Calculated properties

fluorite calcium fluoride, Hf diffusing interstitially, path: the lowest for long-range travel, charge +2; DFT (PBEsol) (remark: a rival form or path lies close; the supercell may bias an open shell's anisotropy; not checked against measurements); lowest eigenvalue of the saddle-point elastic dipole tensor relative to the orientation-averaged ground state (positive for lattice expansion) -0.6 eV; middle principal value of the elastic dipole difference between the transition state and the orientational average of the ground state, positive for expansion 8.2 eV; highest principal value of the activation elastic dipole tensor (saddle point minus orientation-averaged ground state, positive for expansion) 12.0 eV
dissociation of adsorbed CH$_2$NH into CH$_2$N* and H* on Al-terminated ZrAl$_3$(110) (D0₂₃ structure); rev-vdW-DF2 (remark: not checked against measurements); reaction energy for separately adsorbed reactants and products -0.49 eV
pre-reaction adduct for gas-phase formation of Si(OH)(OCH$_3$)$_2$(CH$_2$CH$_2$CH$_3$) and Si(OCH$_3$)(OSiH$_3$)$_3$ from Si(OCH$_3$)$_3$(CH$_2$CH$_2$CH$_3$) and Si(OH)(OSiH$_3$)$_3$, singlet; second reactant: a molecular model of a lone silanol; surface modeled: silica; PBE0-D3(BJ)//ωB97X-D3(BJ) (remark: not checked against measurements); relative enthalpy ΔH at 298 K (isolated reactants taken as zero) -52.6 kJ/mol
NiCp(NO) adsorbed on Si-terminated NiSi2(111) precovered with 7.8 Cl per nm², 1.15 nm² cell; rev-vdW-DF2 (remark: this method missed its lab check on clean surfaces; an adsorbed state may be short-lived; it binds differently on the clean surface); ΔE$_{ads}$ relative to the clean surface (positive = weaker adsorption) 1.22 eV
reaction MoO2(acac)2* + O* → MoO2(acac)* + CH3C(O)2CHC(CH3)O* on Mo(321) precovered with 7.8 O per nm², 1.67 nm² cell, acac: acetylacetonate; r2SCAN+rVV10//rev-vdW-DF2 (remark: the same calculation in rev-vdW-DF2 missed its lab check on clean surfaces' barriers; the clean surface was searched harder than the layer; only an estimate, as no saddle converged; it binds differently on the clean surface; the clean surface's cell may differ in width; the clean surface's value is doubtful); change in transition-state energy from the clean surface, with both energies relative to the gas 4.55 eV
TiN [Fm-3m], cleavage through a sheet of Al on Ti sites in the (100) plane, 2.79 Al per nm² or 1 per 4 primitive cells of the plane, neutral cell, cut between atomic planes 2.12 Å apart, with Ti and N outermost on both sides, with Al on the relaxed surface after cleaving; r2SCAN meta-GGA; Al Bader charge 2.43 e; d$_{min}$(Al-N) 1.956 Å; Al height above the topmost host atom -0.15 Å
amorphous In-Zn oxide (In:Zn = 5:1), O atom (bonded to 3 In; 2.87 Å from the defect) at an O vacancy (charge 0; the missing O was bonded to 3 In; nearest metals In at 1.8 Å, In at 1.9 Å, In at 2.2 Å, Zn at 3.4 Å and Zn at 3.5 Å); r2SCAN meta-GGA (remark: such values missed their lab check; a learned potential made the glass; it may ionize in a larger cell; includes a lasting rearrangement of the glass; the sign means little, as η is near 1); ¹⁷O quadrupole coupling C_Q (eQV_zz/h) 2.81 MHz; electric field gradient asymmetry parameter 0.99
fluorite ceria, substitutional C on the O site (C$_{\mathrm{O}}$), in the growth that favours it most, with chemical potentials relative to the elements of 0 eV for C and -3.28 eV for O; r2SCAN with HSE06 band edges (remark: not checked against measurements); formation energy (charge +4, Fermi level at VBM) -6.54 eV; formation energy (charge +3, Fermi level at VBM) -3.58 eV; formation energy (charge +2, Fermi level at VBM) -1.39 eV; formation energy (charge +1, Fermi level at VBM) 1.10 eV; formation energy (charge -1, Fermi level at VBM) 7.27 eV; formation energy (charge -2, Fermi level at VBM) 9.78 eV
surface dissociation step Al(C$_2$H$_5$)F* + * → Al(C$_2$H$_5$)* + F* on Al/Ru-terminated RuAl(110); r2SCAN+rVV10//rev-vdW-DF2 (remark: this method puts whole depositions too far uphill; the slab's lower magnetic state isn't used); reaction energy for separately adsorbed reactants and products 0.67 eV
m-HfO$_2$(001)/a-SiO$_2$ heterostructure, Hf atom (bonded to 8 O at 2.05 to 2.60 Å; 3.3 Å from the defect's centre; 1.4 Å into the monoclinic HfO2 from the interface) at an O vacancy with added N (charge +2; spin moment 1 μB; 0.3 Å into the amorphous SiO2 from the interface) in a stack; PBEsol ΔSCF on HSE06 geometries (remark: atoms' shifts narrowly missed their lab check; one small model of the interface; includes a wider rearrangement of the stack; atoms move off their sites; the frozen core made Hf's shifts 21% too large in test molecules); Hf 4f chemical shift due to initial-state effects, relative to the same atom in the defect-free system 0.81 eV; final-state contribution to the Hf 4f core-level shift relative to the same atom without the defect -0.12 eV
reaction TiCpCl3* → TiCl3* + (Cp)* on Si-terminated C54-TiSi2(111) precovered with 7.3 CH3 per nm², 1.36 nm² cell; harmonic transition-state theory on optB88-vdW//rev-vdW-DF2 (remark: the same calculation in rev-vdW-DF2 missed its lab check on clean surfaces' barriers; the surface itself rearranges; the layer rearranges into a lower form than its reference; counts from the reactant's rearranged layer; the top may be too high, as its layer is in a higher form than the reactant's; may include a further rebuilding of the surface; only an estimate, as no saddle converged; may be too fast, as any rise to the separated fragments isn't counted); base-10 logarithm of the forward reaction rate constant in s⁻¹ at 200 °C -17.9; base-10 logarithm of the forward reaction rate constant in s⁻¹ at 300 °C -12.1; base-10 logarithm of the forward reaction rate constant in s⁻¹ at 400 °C -8.1
rhodium aluminide (RhAl) [Pm$\bar{3}$m, #221], substrate-free layer, 1.8 nm thick, parallel to the (111) plane, 21 atomic layers, both faces Al-terminated, 300 K, current along [10-1], by projection on atomic spheres; r2SCAN meta-GGA; relative contribution of atomic layer 11 from the top (aluminum) to the ballistic conductance 0.5 %
gas-phase dissociative ionization e⁻ + CoCp(CO)(thf) → CoCp(CO)⁺ + THF + 2 e⁻, thf: tetrahydrofuran; B2GP-PLYP-D3(BJ)//ωB97X-D3(BJ) (remark: not checked against measurements; a ground state's spin is unsure; spin-contaminated); 0 K thermochemical threshold energy 7.56 eV
hydroxylated h-La$_2$O$_3$(0001) (10.0 OH nm⁻²), band of the antisymmetric La-O stretch of OH bonded to three La (mixed with the bend of OH bonded to three La; 2 modes per cell) at the reacting site after the step O-H* + MoO2Cl2 → O-MoO2Cl* + HCl, 1.2 nm² cell; r2SCAN+rVV10 (remark: such values missed their lab check in r2SCAN+rVV10; one of several forms of this termination; the product may have lower forms; less sure, as it couples to atoms that were held); harmonic wave number of the lowest-energy mode in the band 381 cm⁻¹; harmonic frequency ω of the band's highest-frequency mode 416 cm⁻¹
SnF$_4$(001), reaction Sn* + 4 F* + 2 N2H4(g) → Sn vacancy + SnF4(N2H4)2(g) at a top Sn atom (originally bonded to 6 F), 1.65 nm² cell; ωB97M-V//r2SCAN+rVV10 (remark: not checked against measurements); ΔE$_{overall}$ per atom removed 1.64 eV
dimer-reconstructed Si(100)-(2×1) surface with each dimer atom capped by one Cl, etch step (*Si)2SiCl2 + Br(g) → (*Si)SiBrCl2 + *Si• (Br• breaking the Si-Si back bond; once the site has reacted with 1 Cl2), 1.18 nm² cell; transition-state theory on HSE06-D3(BJ)//r2SCAN+rVV10 with a CCSD(T) cluster correction (remark: this method missed its lab check on barriers; includes the strain of a crowded layer; semilocal DFT tends to lower or remove radicals' barriers; the path was followed in a higher electronic state); lg(k/s⁻¹) at 25 °C, reactant already adsorbed 6.9; lg(k/s⁻¹) at 250 °C, reactant already adsorbed 9.1
Br-exchanged hydroxylated monoclinic HfO$_2$($\bar{1}$11) slab with 2.3 terminal and 2.3 bridging OH nm⁻² and 0.8 Br nm⁻² in place of OH, recoil ejection of Br from the surface, kick along the outward normal to the Br atom, which has 3 Br-Hf bonds to the surface and is outermost, 1.31 nm² cell at 0 K, one trajectory after a recoil of 5.641 eV; r2SCAN molecular dynamics; change in potential energy ΔU at t = 14.8 fs 0.46 eV; change in potential energy ΔU at t = 29.8 fs 1.09 eV; change in potential energy ΔU at t = 44.8 fs 1.58 eV; change in potential energy ΔU at t = 61.3 fs 2.02 eV; change in potential energy ΔU at t = 79.3 fs 2.41 eV
indium zinc oxide (amorphous, 1 In per 5 Zn), O atom (neighbours Zn at 1.88 Å (which has 4 O), Zn at 1.94 Å (5 O), Zn at 1.98 Å (4 O), Zn at 2.01 Å (4 O)), defect-free, quenched sample 4, 1 eV broadening, energy scale calibrated to ZnO's measured peak; r2SCAN with a full core hole (remark: such values missed their lab check; a learned potential made the glass); O K-edge absorption threshold (taken at a cross-section of 0.25 Mb) 532.05 eV; O K-edge absorption centroid position in the 528–548 eV window 538.89 eV; E$_{peak}$ (O K-edge XAS, peak 1 of 4) 533.7 eV; O K-edge XAS peak position (peak 2 of 4) 537.4 eV; photon energy at the 3rd of 4 O K-edge absorption maxima 540.2 eV; E$_{peak}$ (O K-edge XAS, peak 4 of 4) 545.1 eV
ZB indium phosphide, Mg-P pair (Mg$_{\mathrm{In}}$–P$_{\mathrm{In}}$), charge 0, spin 1/2, about C1 symmetry, nucleus: P with 3 In at 2.56 to 2.57 Å and 1 P at 2.64 Å, with the most spin; r2SCAN on HSE06 geometries; integrated spin magnetization in the atom's Voronoi volume 0.357 electrons
pristine monoclinic WO$_3$(001) slab after adding 1.8 HF per nm² as adsorbate, reaction HF(g) → HF(surface, split or whole), 1.08 nm² cell; rev-vdW-DF2//r2SCAN+rVV10 (remark: not checked against measurements); average reaction energy from zero to this coverage -0.87 eV; mean ΔE$_{rxn}$ from 0.9 nm⁻² up to this coverage -1.03 eV
N vacancy complexed with added fluorine near the interface of a Si$_3$N$_4$ film with its Si(001) substrate, 0.3 Å into the amorphous Si3N4 from interface 1; HSE06 hybrid DFT (remark: one site in one model; the defect moves or rebonds away from this site; its depth differs with its charge); spin-only total magnetic moment of the supercell, charge state 0 0.00 μB; minimum bond length at the F atom (F–Si bond), charge state 0 1.674 Å; partial charge of the fluorine atom from intrinsic atomic orbitals, charge state 0 -0.57 e
copper (Cu) [Fm$\bar{3}$m, #225], Ni-F complex formed by replacing two Cu atoms with one Ni and one F, 108-site supercell, 3.99 Å apart, on lattice sites 3.57 Å apart, sharing no host neighbours; r2SCAN meta-GGA; relaxation volume change ΔV$_{rel}$ on pairing 0.1 Å³; largest shift in position of any host atom 0.07 Å; Ni Bader charge -0.08 e; d$_{min}$(Ni-Cu) 2.50 Å; displacement of Ni from the ideal lattice site 0.00 Å; F Bader charge -0.75 e
gallium zinc oxide (amorphous, 2 Ga per 1 Zn), Ga atom (bonded to 5 O; 3.03 Å from the defect) at interstitial H (charge -1; as a hydroxyl; nearest metals Ga at 2.5 Å, Ga at 2.5 Å, Ga at 2.6 Å, Ga at 3.0 Å and Ga at 3.1 Å); r2SCAN meta-GGA (remark: not checked against measurements; a learned potential made the glass; metals trap two of the electrons; includes a lasting rearrangement of the glass; without the cell's charged background, about 0.2 eV higher per unit of positive charge; with the core hole its sign may differ); initial-state ΔBE(Ga 1s) vs. the Ga mean in the defect-free film 0.05 eV; ΔE$_B$(Ga 1s, initial state) with respect to the same site in the defect-free cell -0.09 eV
InGaZnO$_4$ (amorphous, quench rate = 3 K/ps), O atom (neighbours Ga at 1.89 Å (which has 5 O), Zn at 2.05 Å (4 O), Zn at 2.10 Å (5 O), In at 2.19 Å (4 O)), defect-free, quenched sample 7, 1 eV broadening, energy scale calibrated to ZnO's measured peak; r2SCAN with a full core hole (remark: not checked against measurements; a learned potential made the glass); peak absorption cross section at the oxygen K edge (1st peak out of 2) 1.19 Mb; σ$_{abs}$ at O K-edge peak 2 of 2 0.53 Mb